Simulation summary

Crystal, Space group, Case, Method, Result
WMoGeSi3, Pm, -1% biaxial strain in the (001) plane, optB88-vdW, electronic density of states near the Fermi level (within about 0.4 eV) 0.161 states/eV per atom
Zr3Mo2AlN6, P3m1, under uniaxial strain of -3% in the [0001] direction, PBEsol, electronic density of states near the Fermi level (within about 0.4 eV) 0.376 states/eV per atom; σ_uniaxial (tensile > 0) -17.32 GPa